Crystal & Space group & Functional & Reflectance (450 nm) [%] & Reflectance (550 nm) [%] & Reflectance (633 nm) [%] & Reflectance (650 nm) [%] \\
\hline
Zr3Rh & P4/mmm & r²SCAN & 53 & 61 & 65 & 65 \\
cubic ZrMnCu4 & F-43m & r²SCAN & 52 & 59 & 57 & 57 \\